compound  symmetry  case  theory  remark  result
CaAl<sub>2</sub>O(BO<sub>3</sub>)<sub>2</sub>  No. 167  vacancy on the O sublattice (VO), site at 0 0 0.25, multiplicity 6, Wyckoff letter a  DFT-HSE06  further charges may be stable  (2+/0) level relative to the valence band maximum 2.90 eV; (2+/0) level's depth below the conduction band minimum 3.69 eV
LaPdAuAl2  P4/nmm  -  DFT-r2SCAN  -  magnitude of C<sub>Q</sub>(Au) 119 MHz; highest-frequency Au NQR line 59.4 MHz
CdGa<sub>4</sub>As<sub>4</sub>Se  No. 160  H in an interstitial position (H<sub>i</sub>)  DFT-HSE06  -  (+/-) level relative to the valence band maximum 0.94 eV; (+/-) level's depth below the conduction band minimum 0.17 eV
MgIr<sub>4</sub>Si<sub>6</sub>  No. 121  193Ir Mössbauer spectrum  DFT-r2SCAN  -  Mössbauer quadrupole splitting of iridium -0.84 mm/s; V<sub>zz</sub>(Ir) -5.08 ×10²¹ V/m²; quadrupole asymmetry parameter for iridium 0.70
Co2TiMg  P4/mmm  -  r2SCAN with spin–orbit coupling  -  MAE/V 0.12 MJ/m³; magnetic anisotropy energy (MAE) 0.019 meV per magnetic atom
Au<sub>2</sub>Bi  No. 139  -  DFT-r2SCAN  -  V<sub>zz</sub>(Au) 3.63 ×10²¹ V/m²; quadrupole asymmetry parameter for gold 0.00; magnitude of C<sub>Q</sub>(Au) 48.0 MHz; highest-frequency Au NQR line 24.0 MHz
NbMnFeGe  No. 216  -  DFT-r2SCAN  With all its spins parallel, the crystal lies 34 meV per spin above this order in r2SCAN, which is far less than in the model. So its spins don't follow the model, and none of these values can be relied on  Θ<sub>CW</sub> -146 K
Co6GeSi  P4/mmm  -  DFT-r2SCAN  -  mean Bader effective charge Q<sub>B</sub> of Ge -0.06 e; mean Bader effective charge Q<sub>B</sub> of Si 0.22 e
ZrIr<sub>4</sub>Zn<sub>2</sub>Sn  No. 123  -  DFT-r2SCAN  -  V<sub>zz</sub>(Ir) 15.2 ×10²¹ V/m²; quadrupole asymmetry parameter for iridium 0.11
TlInS2-III  P63/mmc  holes  HSE06 with spin–orbit coupling  -  Seebeck coefficient at 900 K and a carrier concentration of 1e+21 cm⁻³ 81 uV/K
Hf2Pt2Au  P4/mbm  -  DFT-r2SCAN  -  V<sub>zz</sub>(Au) 27.3 ×10²¹ V/m²; quadrupole asymmetry parameter for gold 0.00; magnitude of C<sub>Q</sub>(Au) 361 MHz; highest-frequency Au NQR line 180 MHz
BaAuGe3  I4mm  -  DFT-r2SCAN  -  magnitude of C<sub>Q</sub>(Au) 36.4 MHz; highest-frequency Au NQR line 18.2 MHz
ordered Sr<sub>0.75</sub>Ca<sub>0.25</sub>HfO<sub>3</sub>  No. 6  F incorporated on the O sublattice (FO), Wyckoff position 1b at (0.07, 0.5, 0.51), most favourable chemical potential limit for the defect  r2SCAN with HSE06 band edges  further charges may be stable  defect formation energy at mid-gap -0.94 eV
CrNi2Pt  P4/mmm  -  DFT-r2SCAN  -  V<sub>zz</sub>(Pt) -5.11 ×10²¹ V/m²; quadrupole asymmetry parameter for platinum 0.00
ordered Rb<sub>2</sub>AuAs<sub>0.5</sub>P<sub>0.5</sub>  No. 38  -  r2SCAN+rVV10  -  V<sub>zz</sub>(Au) -55.3 ×10²¹ V/m²; quadrupole asymmetry parameter for gold 0.04; magnitude of C<sub>Q</sub>(Au) 732 MHz; highest-frequency Au NQR line 366 MHz
CuHgPaTe<sub>3</sub>  No. 11  -  r2SCAN+rVV10  -  magnitude of C<sub>Q</sub>(Hg) 19.3 MHz; highest-frequency Hg NQR line 11.1 MHz
Sr<sub>3</sub>Ti<sub>2</sub>O<sub>7</sub>(001) (I4/mmm)/Cu<sub>2</sub>ZnSnS<sub>4</sub>(100) (I-4) interface  -  -  r2SCAN+rVV10  -  shortest interfacial contact distance 1.91 Å
Sc<sub>2</sub>GeO<sub>5</sub>  No. 15  electron carriers  HSE06 with spin–orbit coupling  -  (S²σ/τ)_max at T = 600 K 8.6 ×10¹⁰ W/(m K² s); (S²σ/τ)_max at T = 900 K 12 ×10¹⁰ W/(m K² s)
Fe<sub>3</sub>C (iron carbide)  No. 167  -  r2SCAN with spin–orbit coupling  -  magnetic anisotropy field H<sub>K</sub> 1.2 T
non-crystalline Se<sub>54</sub>Sb<sub>27</sub>S<sub>10</sub>In<sub>9</sub>  -  -  r2SCAN+rVV10  -  ⟨CN⟩ 2.685
Sr<sub>2</sub>CaIrO<sub>6</sub>  No. 87  193Ir Mössbauer spectrum  DFT-r2SCAN  -  Mössbauer quadrupole splitting of iridium 0.54 mm/s; V<sub>zz</sub>(Ir) 3.50 ×10²¹ V/m²; quadrupole asymmetry parameter for iridium 0.00
ordered Ba<sub>0.5</sub>Ca<sub>0.5</sub>Al<sub>2</sub>O<sub>4</sub>  No. 44  -  DFT-r2SCAN  signs depend on the cell's orientation  ionic contribution to the Pockels coefficient r<sub>33</sub> -0.54 pm/V; ionic contribution to the Pockels coefficient r<sub>23</sub> -0.01 pm/V
ordered Rb<sub>0.5</sub>Na<sub>0.5</sub>OsO<sub>4</sub>  No. 12  189Os Mössbauer spectrum  DFT-r2SCAN  -  Mössbauer quadrupole coupling of osmium 19.07 mm/s; V<sub>zz</sub>(Os) 26.8 ×10²¹ V/m²; quadrupole asymmetry parameter for osmium 0.11
Y<sub>2</sub>AuB<sub>2</sub>  No. 65  -  DFT-r2SCAN  -  V<sub>zz</sub>(B) -1.22 ×10²¹ V/m²; magnitude of C<sub>Q</sub>(B) 1.20 MHz; highest-frequency B NQR line 0.601 MHz